At the r²SCAN level, hexagonal Cr₂CN (space group P6̄m2) shows a bulk modulus of 365 GPa.

At the PBEsol level, tetragonal Nb₅Tl₂Te₂ (space group P4/mmm) shows a bulk modulus of 60 GPa.

At the r2SCAN+rVV10 level, hexagonal TaNF₂ (space group P6̄m2) shows a bulk modulus of 70 GPa.

According to r2SCAN+rVV10, cubic Li₉Cu₇Te₈ (space group F4̄3m) has a bulk modulus of 55 GPa.

According to r2SCAN+U, Ni15MnO16 (space group Immm) has a bulk modulus of 209 GPa.

At the r2SCAN+rVV10 level, trigonal Sc₂TeO₆ (space group P321) shows a bulk modulus of 171 GPa.

At the r²SCAN level, cubic Sc₄Pt₁₂Be (space group Im3̄m) shows a bulk modulus of 209 GPa.

According to r2SCAN+rVV10, cubic BiRhS (space group P2₁3) has a bulk modulus of 125 GPa.